crystal & symmetry & theory & remark & formation enthalpy [eV atom⁻¹] \\
\hline
TlNaNiF4 & I4mm & GGA-PBEsol & - & -1.9 \\
CoNi$_3$Ge$_2$Si$_2$ & Pm, No. 6 & GGA-PBEsol & - & -0.5 \\
Pd$_6$GeSi$_2$ & P$\bar{6}$2m, No. 189 & MACE-MPA-0 (machine-learned potential) & - & -0.6 \\
Sr$_2$ZrTiO$_6$ & Pmm2, No. 25 & vdW-DF-C09 & doubtful: it includes the strain energy of another functional's geometry & -3.6 \\
CdHg$_3$SeTe$_3$ & P4/mmm, No. 123 & GGA-PBEsol & - & -0.1 \\
RuCoAl2 & P4/mmm & LDA & - & -0.7 \\
Zr$_2$TaN$_3$ & P$\bar{3}$m1, No. 164 & AM05 & doubtful: it includes the strain energy of another functional's geometry & -1.6 \\
TiTaSi$_2$ & P$\bar{6}$m2, No. 187 & r²SCAN & doubtful: it includes the strain energy of another functional's geometry & -0.4 \\
YAlN$_2$ & R3m, No. 160 & PET-OMAD-S (machine-learned potential) & - & -1.3 \\
Ba4MgZr5O15 & Cmmm & GGA-PBE & - & -3.1 \\
Ge3As4 & I-43d & GGA-PBEsol & - & 0.2 \\
YBO$_3$ & Pm$\bar{3}$m, No. 221 & TPSS & - & -2.4 \\
CuAlSSe & R3m & PBEsol+D3(BJ) & - & -0.6 \\
LuScGaN$_3$ & I4mm, No. 107 & GGA-PBE & doubtful: it includes the strain energy of another functional's geometry & -1.1 \\
Co3Pd & P-6m2 & r²SCAN & doubtful: it includes the strain energy of another functional's geometry & 0.1 \\
AlSbSeTe$_2$ & R3m, No. 160 & r²SCAN+rVV10 & doubtful: it includes the strain energy of another functional's geometry & -0.4 \\